formula & case & method & remark & In 3d chemical shift in binding energy, referenced to the average of all In sites in the defect-free film [eV] \\
\hline
underdense amorphous InGaZnO4 of density 5.24 g/cm³ & In atom (with a share of the trapped electrons; neighbours O at 2.07, 2.22 and 2.26 Å; nearest metal In at 2.81 Å; 4.02 Å from the defect) at an O vacancy holding one H (charge -1; as H on metal; the missing O was bonded to 2 Ga and 1 Zn; nearest metals Ga at 1.8 Å, Zn at 2.0 Å, Ga at 2.8 Å, Zn at 3.1 Å and Zn at 3.6 Å) & LAK ΔSCF on r2SCAN geometries & not checked against measurements; a learned potential made the glass; it may ionize in a larger cell; metals trap two of the electrons, and in HSE06 such forms are almost never as stable as charge +1; without the cell's charged background, about 0.2 eV higher per unit of positive charge & -0.54 \\